Simulation summary

monoclinic CsNbP2O8 (#12), Br dopant on an O site (BrO) (site 3 of 3), 1 out of 24
functional: DD-RSH-CAM
calculated E_gap (HOMO-LUMO): 4.128 eV
total spin magnetic moment of the cell: 1 Bohr magnetons
highest spin magnetic moment among all atomic sites: 0.816 Bohr magnetons

orthorhombic indium titanate (In2TiO5) (#63), neutral missing Ti atom (VTi), calculated in a cell of 32 atoms
functional: r2SCAN meta-GGA
calculated E_gap (HOMO-LUMO): 0.698 eV

monoclinic Ga4AlAs2Sb3 (#8), neutral missing Sb atom (VSb) (next to 4 Ga), calculated in a cell of 30 atoms
functional: DFT-LDA
calculated E_gap (HOMO-LUMO): 0.000 eV

tetragonal ScSbTe (#139), neutral missing Sb atom (VSb), calculated in a cell of 30 atoms
functional: r2SCAN-L
calculated E_gap (HOMO-LUMO): 0.000 eV

trigonal InMnVF6 (#149), neutral missing F atom (Va_F), calculated in a cell of 27 atoms
functional: HSE06 hybrid DFT
calculated E_gap (HOMO-LUMO): 0.125 eV
total spin magnetic moment of the cell: 22 Bohr magnetons
highest spin magnetic moment among all atomic sites: 4.441 Bohr magnetons

orthorhombic LaLuSc2O6 (#44), N dopant on an O site (NO) (site 3 of 3), 1 out of 18
functional: HISS
calculated E_gap (HOMO-LUMO): 3.100 eV
total spin magnetic moment of the cell: 1 Bohr magnetons
highest spin magnetic moment among all atomic sites: 0.750 Bohr magnetons

2H-BaNiO3 (P63/mmc), Fe substituting for Ni, 1 in 6
functional: HSE06 hybrid DFT
calculated E_gap (HOMO-LUMO): 2.434 eV
total spin magnetic moment of the cell: 2 Bohr magnetons
highest spin magnetic moment among all atomic sites: 1.946 Bohr magnetons

orthorhombic Y3RuO7 (#20), Co dopant on a Ru site (CoRu), 1 out of 4
functional: DFT (PBEsol)
remark: not the ground state; doubtful: the moment doesn't fit the electron count, so bands are partly filled on this k-mesh
calculated E_gap (HOMO-LUMO): 0.000 eV

w-boron nitride (#186), Cr dopant on a B site (CrB), 1 out of 24
functional: DD-RSH-CAM
calculated E_gap (HOMO-LUMO): 4.453 eV
total spin magnetic moment of the cell: 3 Bohr magnetons
highest spin magnetic moment among all atomic sites: 2.826 Bohr magnetons

orthorhombic Hg4SSe3 (#25), As dopant on a Se site (AsSe) (site 1 of 2), 1 out of 12
functional: HSE06 hybrid DFT
calculated E_gap (HOMO-LUMO): 0.000 eV

AgBC4N4 (P-43m), F substituting for C, 1 in 12
functional: B1WC
calculated E_gap (HOMO-LUMO): 1.946 eV
total spin magnetic moment of the cell: 1 Bohr magnetons
highest spin magnetic moment among all atomic sites: 1.154 Bohr magnetons

monoclinic AgBi2S3F (#11), P dopant on a S site (PS) (6-fold site), 1 out of 12
functional: DFT (PBEsol)
calculated E_gap (HOMO-LUMO): 0.000 eV

monoclinic TiSn3SSe7 (#6), Sb dopant on a Se site (SbSe) (site 3 of 7), 1 out of 14
functional: r2SCAN+D3(BJ)-ATM
calculated E_gap (HOMO-LUMO): 0.000 eV

ZnMoO4 (P2/c), P substituting for O (3-fold site), 1 in 32
functional: HSE06 hybrid DFT
calculated E_gap (HOMO-LUMO): 0.000 eV

rhombohedral cadmium sulphide (CdS) (#160), Bi dopant on a S site (BiS) (site 3 of 3), 1 out of 12
functional: r2SCAN+D3(BJ)-ATM
remark: doubtful: the moment doesn't fit the electron count, so bands are partly filled on this k-mesh
calculated E_gap (HOMO-LUMO): 0.000 eV

monoclinic niobium tetratelluride (NbTe4) (#15), Rh dopant on a Nb site (RhNb), 1 out of 6
functional: HSE06 hybrid DFT
calculated E_gap (HOMO-LUMO): 0.000 eV